Simulation summary

Compound; Space group; Case; Method; Theoretical band gap [eV]; experimental value
2H-tungsten diselenide; -; +2% biaxial strain in the (0001) plane, other dimensions held; DFT (LDA); 0.86; WSe2 (P63/mmc): band gap 1.2 eV (n-type)
AuGa3; Amm2; -; DFT (r2SCAN); 0.00; -